Simulation summary

r²SCAN on HSE06 geometries gives a vacancy on the Si sublattice in zircon (ZrSiO4) (charge -1, spin 1/2, about C1 symmetry, nucleus: Zr with 8 O at 2.10 to 2.28 Å, 3.1 Å from the atom with the most spin) (remark: the state is in doubt) an e²qQ/h (⁹¹Zr) of -14.3 MHz and a Voronoi spin population of the atom of 0.004 electrons.

PBEsol on HSE06 geometries gives Ge on Zr's site in monoclinic ZrO2 (P21/c) (charge +1, spin 1/2, about C1 symmetry, nucleus: Zr with 7 O at 2.02 to 2.29 Å, 2.14 Å from the atom with the most spin) an e²qQ/h (⁹¹Zr) of -24.2 MHz and a Voronoi spin population of the atom of -0.011 electrons.

HSE06 predicts that an Al dopant on a Zr site adjacent to a vacancy on the O sublattice in monoclinic HfZrO4 (Pc, monoclinic) (polar orthorhombic phase, Hf and Zr in alternate (001) planes, charge +2, spin 1/2, on the O site with 2 Hf and 2 Zr at a mean 2.19 Å, about C1 symmetry, nucleus: Zr with 7 O at 2.04 to 2.51 Å, 2.51 Å from the atom with the most spin) has an e²qQ/h (⁹¹Zr) of -40.1 MHz, an asymmetry of the EFG tensor of 0.40, a Voronoi spin population of the atom of -0.006 electrons, an atomic s spin population ρ_s (PAW sphere) of -0.001 electrons and a d-orbital spin population in the atom's PAW sphere of -0.005 electrons.

r²SCAN on HSE06 geometries predicts that a Zr dopant on a Si site adjacent to a vacancy on the O sublattice in alpha-quartz SiO2 (P3221, trigonal) (charge +1, spin 1/2, about C1 symmetry, nucleus: Zr with 3 O at 1.89 Å, part of the defect, 3.03 Å from the atom with the most spin) (remark: this charge is never the stable one) has an e²qQ/h (⁹¹Zr) of -38.5 MHz and a Voronoi spin population of the atom of 0.279 electrons.